{"compound": "MnCoGe", "space_group": "P63mc", "method": "r2SCAN", "formation energy [eV per atom]": -0.18}
{"compound": "Cu2MgTe2", "space_group": "R-3m, rhombohedral", "system": "nonmagnetic calculation", "method": "r2SCAN+rVV10", "formation energy [eV per atom]": -0.39}
{"compound": "Mn2CoGe", "space_group": "Imm2, orthorhombic", "method": "r2SCAN", "formation energy [eV per atom]": -0.14}
{"compound": "Bi4ZrSi5O18", "space_group": "Pm, monoclinic", "method": "r2SCAN", "formation energy [eV per atom]": -2.47}
{"compound": "LaRhGe2", "space_group": "Cmcm, orthorhombic", "method": "r2SCAN", "formation energy [eV per atom]": -0.93}
{"compound": "Ca2MnTaO6", "space_group": "P21/m, monoclinic", "method": "HSE06", "formation energy [eV per atom]": -2.84}
{"compound": "Tl3BiTe", "space_group": "P21/m, monoclinic", "method": "r2SCAN", "formation energy [eV per atom]": -0.20}
{"compound": "Sc3Pd4", "space_group": "R-3, rhombohedral", "method": "r2SCAN", "formation energy [eV per atom]": -0.92}
{"compound": "Tb5Zn4Tl", "space_group": "P4/mmm, tetragonal", "method": "r2SCAN", "formation energy [eV per atom]": -0.41}
{"compound": "Ba2NiUO6", "space_group": "Fm-3m, cubic", "method": "r2SCAN+U", "formation energy [eV per atom]": -3.03}
{"compound": "K2PbCr2O8", "space_group": "R-3m, rhombohedral", "method": "r2SCAN+rVV10", "formation energy [eV per atom]": -2.03}
{"compound": "tetragonal tungsten bronze Ba3Ta5O15", "method": "HSE06", "formation energy [eV per atom]": -3.08}
{"compound": "Ca32MnTi7N32", "space_group": "P1, triclinic", "method": "r2SCANh", "formation energy [eV per atom]": -1.29}
{"compound": "HfNbGe", "space_group": "Pnma, orthorhombic", "method": "r2SCAN", "formation energy [eV per atom]": -0.70}
{"compound": "Cd5TeSe4", "space_group": "I-4m2, tetragonal", "method": "r2SCAN", "formation energy [eV per atom]": -0.72}
{"compound": "Ag2GaAlSe4", "space_group": "I-4, tetragonal", "method": "r2SCAN", "formation energy [eV per atom]": -0.64}
{"compound": "La2ZrO5", "space_group": "C2/c, monoclinic", "method": "r2SCAN", "formation energy [eV per atom]": -3.72}
{"compound": "Pb15HfZr16O48", "space_group": "Cm, monoclinic", "method": "r2SCAN", "formation energy [eV per atom]": -2.72}
{"compound": "Bi3InO7", "space_group": "C2221, orthorhombic", "method": "r2SCAN", "formation energy [eV per atom]": -1.24}
{"compound": "Zr4N5", "space_group": "C2/m", "method": "OFR2", "formation energy [eV per atom]": -1.82}
{"compound": "BiMn2O6", "space_group": "P-31m", "method": "HSE06", "formation energy [eV per atom]": -1.42}
{"compound": "LiTh2Si2", "space_group": "P4/mbm, tetragonal", "method": "r2SCAN", "formation energy [eV per atom]": -0.63}
{"compound": "Zr26MoO54", "space_group": "Fm-3m, cubic", "method": "r2SCAN", "formation energy [eV per atom]": -3.63}
{"compound": "CuRhSnS4", "space_group": "Imma, orthorhombic", "method": "r2SCAN+rVV10", "formation energy [eV per atom]": -0.60}
{"compound": "InTaO3", "space_group": "C2/m, monoclinic", "method": "HSE06", "formation energy [eV per atom]": -2.28}
{"compound": "Y3Co4B4N3", "space_group": "I4/mmm", "method": "r2SCAN", "formation energy [eV per atom]": -0.99}
{"compound": "MgZn15Nb8N24", "space_group": "P1, triclinic", "method": "r2SCANh", "formation energy [eV per atom]": -0.68}
{"compound": "Pd3Pt2Sb", "space_group": "Cmmm, orthorhombic", "method": "r2SCAN", "formation energy [eV per atom]": -0.25}
{"compound": "O3-sodium chromite", "method": "r2SCAN+rVV10", "formation energy [eV per atom]": -2.33, "experimental value": "formation enthalpy = -876.5 kJ/mol (hexagonal, 298 K)"}
{"compound": "Cu2Au6Ga", "space_group": "P42/mnm, tetragonal", "method": "r2SCAN", "formation energy [eV per atom]": -0.07}
{"compound": "BiGaTe", "space_group": "Pnma, orthorhombic", "method": "r2SCAN+rVV10", "formation energy [eV per atom]": -0.25}
{"compound": "ZrNbO4F", "space_group": "Cc, monoclinic", "method": "r2SCAN", "formation energy [eV per atom]": -3.29}